Formula  Symmetry  Case  Method  Result
ordered BaSi0.5Ge1.5  C2221, orthorhombic  -  GGA-PBEsol  density of states within about 0.4 eV of the Fermi energy 0.357 states/eV per atom; mixing energy relative to BaGe2 and BaSi2 in the I41/amd structure 1.537 meV/atom
intermetallic PtAg  P-6m2, hexagonal  Ni-on-Pt substitution, 8.33% Ni  GGA-PBE  density of states within about 0.4 eV of the Fermi energy 0.553 states/eV per atom